Calculated properties

| crystal | space group | theory | longitudinal speed of sound in a polycrystal [km/s] | transverse speed of sound in a polycrystal [km/s] | elastic Debye temperature [K] |
|---|---|---|---|---|---|
| cubic strontium zirconate | No. 221 | PET-OMat-S (machine-learned potential) | 7.232 | 4.143 | 561.5 |